First-principles data

* 2H-SiC [P63mc], started as wurtzite: DFT-PBE (remark: doubtful: it includes the strain energy of another functional's geometry) E − E(P3m1) -536.5 meV atom⁻¹